We ran HSE06+D3 on Mo2TeSe3 [P3m1] and found that its formation energy per atom is -0.64 eV atom⁻¹. We ran r2SCAN meta-GGA on Zr$_{3}$AlN [Pm$\bar{3}$m] and found that its formation energy per atom is -0.96 eV atom⁻¹. We ran r2SCAN meta-GGA on MgPb3 [P-6m2] and found that its formation energy per atom is -0.01 eV atom⁻¹. We ran DFT (PBEsol) on BaAgO$_{2}$ [P4/mmm] and found that its formation energy per atom is -1.51 eV atom⁻¹. When Nb$_{6}$FeAl [Pm$\bar{3}$] is calculated with r2SCAN meta-GGA, the formation energy per atom is -0.11 eV atom⁻¹. We ran r2SCAN+rVV10 on AgHg$_{2}$AlSe$_{4}$ [I$\bar{4}$2m] and found that its formation energy per atom is -0.47 eV atom⁻¹. When Bi$_{6}$TaO$_{12}$ [R$\bar{3}$] is calculated with r2SCAN meta-GGA, the formation energy per atom is -1.58 eV atom⁻¹. When MnIr5 [P2/m] is calculated with r2SCAN+rVV10, the formation energy per atom is -0.16 eV atom⁻¹. We ran r2SCAN meta-GGA on alpha-Sr2CrO4 [I4/mmm] and found that its formation energy per atom is -2.80 eV atom⁻¹. When Lu2CdO4 [Fd-3m] is calculated with r2SCAN meta-GGA, the formation energy per atom is -3.06 eV atom⁻¹. When ZrGeSb [P4/nmm] is calculated with r2SCAN+D4, the formation energy per atom is -0.67 eV atom⁻¹. When CaLaNi$_{2}$ [Amm2] is calculated with r2SCAN meta-GGA, the formation energy per atom is -0.17 eV atom⁻¹.